formula  symmetry  case  theory  remark  result
ZrPtS3Te  P3m1  -1% isotropic strain within the (0001) plane  LDA  -  volume 20.8 A^3/atom
ZrAl2Si  I-4m2  -  HSE  -  calculated electronic band gap 0.00 eV
ScRhNiCu  F-43m  -  HSE  without LO-TO splitting  ω_max(Γ) 227 cm⁻¹
ordered Mg1.5Cd0.5Cu  P4/mmm  -  PET-OMAD-S (machine-learned potential)  without LO-TO splitting  ω_max(Γ) 273 cm⁻¹